Simulation summary

[HSE06 ΔSCF on r2SCAN geometries] amorphous oxide with a metal composition of In:Ga:Zn = 2:1:3, O atom (of a hydroxyl; neighbours Ga at 1.83 Å (which has 4 O), Zn at 2.11 Å (5 O), In at 2.47 Å (4 O); H at 1.015 Å; 1.02 Å from the defect) at interstitial H (charge -1; as a hydroxyl; nearest metals Ga at 2.3 Å, Zn at 2.6 Å, Ga at 2.6 Å, In at 2.8 Å and In at 2.8 Å) (remark: a learned potential made the glass; metals trap two of the electrons, and in HSE06 such forms are almost never as stable as charge +1; includes a lasting rearrangement of the glass; without the cell's charged background, about 0.2 eV higher per unit of positive charge): core-level O 1s binding-energy shift (relative to its element's mean in the defect-free film) = 0.81 eV
[LAK ΔSCF on r2SCAN geometries] non-crystalline In-Zn oxide of metal composition In:Zn = 1:3, O atom (of a hydroxyl; neighbours Zn at 2.04 Å (which has 4 O), Zn at 2.14 Å (5 O), In at 2.21 Å (6 O); H at 1.015 Å; 1.01 Å from the defect) at interstitial H (charge -1; as a hydroxyl; nearest metals Zn at 2.3 Å, Zn at 2.5 Å, Zn at 2.7 Å, In at 2.7 Å and In at 2.7 Å) (remark: a learned potential made the glass; it may ionize in a larger cell; metals trap two of the electrons, and in HSE06 such forms are almost never as stable as charge +1; without the cell's charged background, about 0.2 eV higher per unit of positive charge): core-level O 1s binding-energy shift (relative to its element's mean in the defect-free film) = 0.95 eV
[r2SCAN ΔSCF on HSE06 geometries] a-Al2O3 on a-In3GaZn2O8, O atom (bonded to 3 Al at 1.78 to 1.94 Å; 2.2 Å from the defect's centre; 5.3 Å into the amorphous Al2O3 from the other interface) at an O vacancy (charge +2; 5.2 Å into the amorphous Al2O3 from the interface) in a stack (remark: atoms' shifts narrowly missed their lab check; one small model of the interface; includes a wider rearrangement of the stack): core-level O 1s binding-energy shift (relative to the same atom without the defect) = 1.09 eV
[r2SCAN ΔSCF] HfSiO4 [I41/amd], P on Si's site next to P on Si's site, charge 0, atom: O with 1 P at 1.55 Å and 2 Hf at 2.22 to 2.34 Å, 1.5 Å from the defect (remark: such values missed their lab check): core-level O 1s binding-energy shift (relative to the perfect crystal) = 1.20 eV, initial-state part of the O 1s shift (relative to the perfect crystal) = 1.05 eV, final-state (screening) part of the O 1s shift (relative to the perfect crystal) = 0.15 eV
[HSE06 ΔSCF on r2SCAN geometries] ZrHfO4 [No. 7], complex of a H interstitial defect and Ta incorporated on the Hf sublattice, polar orthorhombic phase, Hf and Zr in alternate (001) planes, charge -2, atom: O with 2 Zr at 2.16 to 2.29 Å, 1 Hf at 2.23 Å and 1 Ta at 2.27 Å, 2.3 Å from the defect (remark: such values missed their lab check): core-level O 1s binding-energy shift (relative to the same site in the perfect crystal) = -0.63 eV, core-level O 1s binding-energy shift (relative to the mean over O's sites in the perfect crystal) = -0.40 eV
[r2SCAN ΔSCF] baddeleyite (ZrO2), complex of Y incorporated on the Zr sublattice and La incorporated on the Zr sublattice, charge 0, atom: O with 2 Zr at 2.00 to 2.12 Å and 1 La at 2.23 Å, 2.2 Å from the defect (remark: such values missed their lab check): core-level O 1s binding-energy shift (relative to the same site in the perfect crystal) = -0.28 eV, core-level O 1s binding-energy shift (relative to the mean over O's sites in the perfect crystal) = -0.50 eV, initial-state part of the O 1s shift (relative to the same site in the perfect crystal) = -0.31 eV, final-state (screening) part of the O 1s shift (relative to the same site in the perfect crystal) = 0.03 eV
[HSE06 ΔSCF] HfO2/SiO2 gate stack on Si(001), O atom (bonded to 3 Hf at 2.02 to 2.25 Å; 2.3 Å from the defect's centre; 3.3 Å into the amorphous HfO2 from the SiO2/HfO2 interface nearest the channel's upper face) at an O vacancy (charge +2; 2.7 Å into the amorphous HfO2 from the SiO2/HfO2 interface nearest the channel's upper face) in a stack (remark: atoms' shifts narrowly missed their lab check; one small model of the interface; a final state kept from drawing electrons into an empty level): core-level O 1s binding-energy shift (relative to the same atom without the defect) = 0.83 eV
[LAK ΔSCF on r2SCAN geometries] amorphous oxide with a metal composition of In:Ga:Zn = 2:3:1, O atom (neighbours Ga at 1.84 Å (which has 4 O), Ga at 1.85 Å (4 O), In at 2.25 Å (6 O); 2.57 Å from the defect) at interstitial H (charge -1; as H on metal; nearest metals Ga at 1.5 Å, Ga at 2.4 Å, Ga at 2.8 Å, Ga at 3.1 Å and Ga at 3.3 Å) (remark: not checked against measurements; a learned potential made the glass; usually not the lowest form at this charge; includes a lasting rearrangement of the glass; without the cell's charged background, about 0.2 eV higher per unit of positive charge): core-level O 1s binding-energy shift (relative to its element's mean in the defect-free film) = -0.20 eV
[HSE06 ΔSCF on r2SCAN geometries] amorphous oxide with a metal composition of In:Ga:Zn = 3:2:1, O atom (of a hydroxyl; neighbours Ga at 1.96 Å (which has 4 O), Zn at 2.07 Å (4 O), Ga at 2.09 Å (4 O); H at 0.980 Å; 0.98 Å from the defect) at interstitial H (charge -1; as a hydroxyl; nearest metals Ga at 2.3 Å, Ga at 2.6 Å, Zn at 2.6 Å, Ga at 2.7 Å and In at 2.9 Å) (remark: a learned potential made the glass; it may ionize in a larger cell; metals trap two of the electrons, and in HSE06 such forms are almost never as stable as charge +1; without the cell's charged background, about 0.2 eV higher per unit of positive charge): core-level O 1s binding-energy shift (relative to its element's mean in the defect-free film) = 2.40 eV
[LAK ΔSCF on r2SCAN geometries] amorphous InGaZnO4 (a-InGaZnO4), O atom (neighbours Ga at 1.89 Å (which has 4 O), Zn at 1.91 Å (3 O), Zn at 2.09 Å (4 O), In at 2.33 Å (4 O); 3.5 Å from the defect) at an O vacancy holding one H (charge -1; as H on metal; the missing O was bonded to 3 In; nearest metals In at 1.7 Å, In at 1.8 Å, In at 2.2 Å, Zn at 3.1 Å and In at 3.2 Å) (remark: not checked against measurements; a learned potential made the glass; it may ionize in a larger cell; metals trap two of the electrons, and in HSE06 such forms are almost never as stable as charge +1; without the cell's charged background, about 0.2 eV higher per unit of positive charge): core-level O 1s binding-energy shift (relative to its element's mean in the defect-free film) = 0.25 eV
[LAK ΔSCF on r2SCAN geometries] amorphous oxide with a metal composition of In:Ga:Zn = 5:1:6, O atom (neighbours In at 2.08 Å (which has 5 O), In at 2.17 Å (5 O), In at 2.18 Å (5 O), In at 2.32 Å (6 O)), sample 6, generated by quenching, no defect introduced (remark: not checked against measurements; a learned potential made the glass): core-level O 1s binding-energy shift (relative to its element's mean in the defect-free film) = 0.26 eV
[HSE06 ΔSCF] a-ZrO2 on a-Al2O3, O atom (bonded to 3 Al at 1.76 to 1.90 Å; 2.6 Å from the defect's centre; 3.0 Å into the amorphous Al2O3 from the interface) at interstitial H (charge -1; 3.1 Å into the amorphous Al2O3 from the interface) in a stack (remark: atoms' shifts narrowly missed their lab check; one small model of the interface; includes a wider rearrangement of the stack; includes this model's interface dipole): core-level O 1s binding-energy shift (relative to the mean line inside the amorphous ZrO2 without the defect) = 0.66 eV
[HSE06 ΔSCF on r2SCAN geometries] amorphous oxide with a metal composition of In:Ga:Zn = 4:1:1, O atom (of a hydroxyl; neighbours Ga at 2.21 Å (which has 5 O), In at 2.22 Å (5 O), In at 2.32 Å (5 O); H at 0.979 Å; 0.98 Å from the defect) at an O vacancy holding two H (charge +2; as one H on metal and a hydroxyl; the missing O was bonded to 3 In; nearest metals In at 2.1 Å, In at 2.1 Å, In at 2.2 Å, In at 3.0 Å and In at 3.5 Å) (remark: a learned potential made the glass; the structure isn't a minimum in HSE06; without the cell's charged background, about 0.2 eV higher per unit of positive charge): core-level O 1s binding-energy shift (relative to its element's mean in the defect-free film) = 2.05 eV
[r2SCAN ΔSCF on r2SCAN+rVV10 geometries] pristine hexagonal La2O3(0001), surface O atom (bonded to 4 La; 0.9 Å below the adsorbate-free surface's top heavy atom; one of 3 alike) beside reacted hexafluorobutadiene (split into 3 × F (on La) and C4F3 (on La and O)), areal coverage of 0.83 per square nanometer (remark: its lab check passed, but had no case like this; the substrate's O line converged slowly; other products may be lower; a little less sure, as it converged slowly): core-level O 1s binding-energy shift (relative to the substrate's own line) = 0.08 eV, final-state (screening) part of the O 1s shift (relative to the substrate's own line) = 0.19 eV
[HSE06 ΔSCF on r2SCAN+rVV10 geometries] surface-hydroxylated (0001) α-Al2O3 (areal density of bridging OH = 15.3 nm⁻²), O atom (in a molecule with no bond to the surface; bonded to C and Hf; accepting an H bond from O) of intact adsorbed Hf(MeCp)2Me(OMe), areal coverage of 0.73 per square nanometer (remark: not checked against measurements): core-level O 1s binding-energy shift (relative to O bonded to C and Hf in gaseous Hf(MeCp)2Me(OMe)) = -0.86 eV
[r2SCAN ΔSCF on r2SCAN+rVV10 geometries] TiO2(001) (anatase, hydroxylated, terminal OH at 4.7 nm⁻²), O atom (in C2H8NOTi; bonded to H and Ti) of the adsorbed product of the step (O)2Ti(NMe2)2* + H2O → (O)2Ti(NMe2)(OH)* + HNMe2 (earlier: Ti(NMe2)4 binds at O-H and loses NMe2 as HNMe2, then the grafted group loses NMe2 as HNMe2 to another O-H), areal coverage of 0.78 per square nanometer (remark: not checked against measurements; the real surface's full reconstruction is left out; one NMe2 had taken a further hydrogen beforehand, which the equation doesn't show; the product may have lower forms): core-level O 1s binding-energy shift (relative to O bonded to 2 H in gaseous H2O) = -2.30 eV, initial-state part of the O 1s shift (relative to O bonded to 2 H in gaseous H2O) = 1.07 eV, final-state (screening) part of the O 1s shift (relative to O bonded to 2 H in gaseous H2O) = -3.37 eV
[r2SCAN ΔSCF] non-crystalline In-Ga oxide of metal composition In:Ga = 1:5, O atom (neighbours Ga at 1.83 Å (which has 4 O), Ga at 1.86 Å (4 O), In at 2.27 Å (5 O); 3.31 Å from the defect) at an O vacancy (charge 0; the missing O was bonded to 3 Ga; nearest metals Ga at 1.7 Å, Ga at 2.2 Å, Ga at 2.2 Å, Ga at 3.4 Å and Ga at 3.5 Å) (remark: not checked against measurements; a learned potential made the glass; includes a lasting rearrangement of the glass): core-level O 1s binding-energy shift (relative to its element's mean in the defect-free film) = 0.26 eV
[HSE06 ΔSCF on r2SCAN geometries] non-crystalline Ga-Zn oxide of metal composition Ga:Zn = 1:5, O atom (neighbours Zn at 2.00 Å (which has 4 O), Zn at 2.01 Å (4 O), Zn at 2.05 Å (4 O), Zn at 2.06 Å (4 O); 2.86 Å from the defect) at an O vacancy (charge +2; the missing O was bonded to 1 Ga and 3 Zn; nearest metals Zn at 2.2 Å, Zn at 2.4 Å, Zn at 2.8 Å, Ga at 2.9 Å and Ga at 3.1 Å) (remark: not checked against measurements; a learned potential made the glass; includes a lasting rearrangement of the glass; without the cell's charged background, about 0.2 eV higher per unit of positive charge): core-level O 1s binding-energy shift (relative to its element's mean in the defect-free film) = -0.05 eV
[r2SCAN ΔSCF on HSE06+D3(BJ) geometries] a-Al2O3/ML-WSe2, O atom (bonded to 2 Al at 1.68 to 1.72 Å with an angle of 116°; 0.0 Å from the defect's centre; 1.5 Å into the amorphous Al2O3 from the interface) at an O dangling bond (backed by two Al) (charge -1; 1.5 Å into the amorphous Al2O3 from the interface) in a stack (remark: atoms' shifts narrowly missed their lab check; one small model of the interface): core-level O 1s binding-energy shift (relative to the same atom without the defect) = -3.96 eV
[PBEsol ΔSCF on HSE06 geometries] GeO2-covered Ge(111), O atom (bonded to 2 Ge at 1.73 to 1.79 Å with an angle of 136°; 3.6 Å from the defect's centre; 0.5 Å into the amorphous GeO2 from the interface) at a Ge dangling bond (backed by three Ge) (charge 0; spin moment 1 μB; 1.0 Å into the Ge from the interface) in a stack (remark: atoms' shifts narrowly missed their lab check; one small model of the interface; the mean of any spin-split line): core-level O 1s binding-energy shift (relative to the same atom without the defect) = -0.01 eV
[r2SCAN ΔSCF] amorphous oxide with a metal composition of In:Ga:Zn = 1:4:1, O atom (neighbours Ga at 1.84 Å (which has 4 O), Zn at 1.99 Å (4 O), In at 2.11 Å (6 O); 2.58 Å from the defect) at an O vacancy (charge 0; the missing O was bonded to 2 Ga and 1 Zn; nearest metals Ga at 1.5 Å, Ga at 1.6 Å, Zn at 2.2 Å, Zn at 3.6 Å and Zn at 3.6 Å) (remark: not checked against measurements; a learned potential made the glass): core-level O 1s binding-energy shift (relative to its element's mean in the defect-free film) = -0.32 eV
[HSE06 ΔSCF on r2SCAN geometries] amorphous oxide with a metal composition of In:Ga:Zn = 3:1:1, O atom (neighbours Zn at 1.89 Å (which has 4 O), In at 2.19 Å (6 O), In at 2.21 Å (5 O), In at 2.27 Å (5 O); 3.0 Å from the defect) at an O vacancy (charge 0; the missing O was bonded to 3 In and 1 Zn; nearest metals In at 2.0 Å, In at 2.1 Å, Zn at 2.5 Å, In at 2.7 Å and Zn at 2.9 Å) (remark: not checked against measurements; a learned potential made the glass; it may ionize in a larger cell): core-level O 1s binding-energy shift (relative to its element's mean in the defect-free film) = -0.36 eV
[LAK ΔSCF on r2SCAN geometries] amorphous SiO2 between TiN(001) electrodes with 1.7 more O per nm², O atom (bonded to 2 Si at 1.61 to 1.66 Å with an angle of 138°; 2.4 Å from the defect's centre; 3.7 Å into the amorphous SiO2 from the electrode's outer plane) at an O vacancy (1.9 Å into the amorphous SiO2 from the electrode's outer plane) in a stack (remark: atoms' shifts narrowly missed their lab check; one small model of the interface): core-level O 1s binding-energy shift (relative to the same atom without the defect) = -0.82 eV
[RPBE ΔSCF on r2SCAN+rVV10 geometries] clean Al(111) surface, O atom (bonded to 3 Al of the surface) of reacted NO (split into N (on Al) and O (on Al)), areal coverage of 0.91 per square nanometer (remark: not checked against measurements; other products may be lower): core-level O 1s binding-energy shift (relative to O bonded to 2 H in gaseous H2O, after adding the adsorbate-free surface's work function) = -5.05 eV
[r2SCAN ΔSCF] monoclinic-phase HfO2(010) between two W(110) electrodes, O atom (bonded to 1 Si at 1.86 Å and 3 W at 2.09 to 2.31 Å; bonded to the added Si; 1.4 Å outside the electrode's outer plane) at Si on Hf's site (2.8 Å into the monoclinic HfO2(010) from the electrode's outer plane) in a stack (remark: atoms' shifts narrowly missed their lab check; one small model of the interface; includes a wider rearrangement of the stack; atoms move off their sites): core-level O 1s binding-energy shift (relative to the same atom without the defect) = 0.42 eV
[LAK ΔSCF on r2SCAN geometries] non-crystalline In-Ga oxide of metal composition In:Ga = 1:2, O atom (neighbours Ga at 1.82 Å (which has 3 O), Ga at 1.89 Å (5 O), In at 2.10 Å (6 O); 2.7 Å from the defect) at an O vacancy (charge 0; the missing O was bonded to 3 Ga; nearest metals Ga at 1.4 Å, Ga at 1.6 Å, Ga at 2.3 Å, In at 3.2 Å and In at 3.7 Å) (remark: not checked against measurements; a learned potential made the glass; includes a lasting rearrangement of the glass): core-level O 1s binding-energy shift (relative to its element's mean in the defect-free film) = -0.92 eV
[r2SCAN ΔSCF on HSE06 geometries] non-crystalline Al2O3 on the (-201) plane of beta-phase Ga2O3, O atom (bonded to 3 Al at 1.77 to 1.82 Å; 2.3 Å from the defect's centre; 2.8 Å into the amorphous Al2O3 from the interface) at an O vacancy (charge +1; spin moment 1 μB; 4.4 Å into the amorphous Al2O3 from the interface) in a stack (remark: atoms' shifts narrowly missed their lab check; one small model of the interface; the glass has partly ordered; the mean of any spin-split line): core-level O 1s binding-energy shift (relative to the same atom without the defect) = 0.89 eV
[r2SCAN ΔSCF on r2SCAN+rVV10 geometries] Ru(0001), with a quarter layer of O in hcp hollows (2×2), O atom (in a molecule with no bond to the surface; bonded to C and Si) of intact adsorbed SiMe3(OEt), coverage 0.99 per nm² (remark: not checked against measurements): core-level O 1s binding-energy shift (relative to O bonded to C and Si in gaseous SiMe3(OEt), after adding the adsorbate-free surface's work function) = -0.38 eV, initial-state part of the O 1s shift (relative to O bonded to C and Si in gaseous SiMe3(OEt), after adding the adsorbate-free surface's work function) = 1.52 eV, final-state (screening) part of the O 1s shift (relative to O bonded to C and Si in gaseous SiMe3(OEt), after adding the adsorbate-free surface's work function) = -1.90 eV
[HSE06 ΔSCF on r2SCAN geometries] amorphous oxide with a metal composition of In:Ga:Zn = 2:1:2, O atom (neighbours Ga at 1.83 Å (which has 4 O), Zn at 1.97 Å (3 O), In at 2.13 Å (4 O); 2.75 Å from the defect) at an O vacancy (charge 0; the missing O was bonded to 2 In and 1 Zn; nearest metals In at 1.7 Å, In at 1.9 Å, Zn at 2.0 Å, Zn at 2.9 Å and Ga at 3.6 Å) (remark: not checked against measurements; a learned potential made the glass): core-level O 1s binding-energy shift (relative to its element's mean in the defect-free film) = -0.24 eV
[HSE06 ΔSCF] 4H-SiC(0001)/Al2O3 interface structure, O atom (bonded to 3 Al at 1.80 to 1.95 Å; 4.8 Å from the defect's centre; 4.0 Å into the amorphous Al2O3 from the interface at the C face (000-1) of 4H-SiC) at an O vacancy (charge -1; spin moment 1 μB; 1.8 Å into the amorphous Al2O3 from the interface at the C face (000-1) of 4H-SiC) in a stack (remark: atoms' shifts narrowly missed their lab check; one small model of the interface; the mean of any spin-split line): core-level O 1s binding-energy shift (relative to the same atom without the defect) = -0.20 eV
[HSE06 ΔSCF on r2SCAN+rVV10 geometries] In2O3(111) (bixbyite, hydroxylated, bridging OH: 3.4 nm⁻²), O atom (in C2H6GaO; bonded to H and Ga; accepting an H bond from O) of the adsorbed product of the step O-GaEt2* + H2O → O-GaEt(OH)* + C2H6 (earlier: GaEt3 binds at O-H and loses Et as C2H6), areal coverage of 0.56 per square nanometer (remark: not checked against measurements; the product may have lower forms): core-level O 1s binding-energy shift (relative to O bonded to 2 H in gaseous H2O) = -3.92 eV
[r2SCAN ΔSCF on r2SCAN+rVV10 geometries] bare (111) surface of cubic bixbyite Y2O3, O atom (in C5H7O2; bonded to C, and to 2 Y of the surface) of reacted acetylacetone (enol) (split into C5H7O2 (on Y) and H (on O)), areal coverage of 0.52 per square nanometer (remark: not checked against measurements; other products may be lower): core-level O 1s binding-energy shift (relative to O bonded to C in gaseous Hacac) = -0.61 eV, initial-state part of the O 1s shift (relative to O bonded to C in gaseous Hacac) = 0.76 eV, final-state (screening) part of the O 1s shift (relative to O bonded to C in gaseous Hacac) = -1.37 eV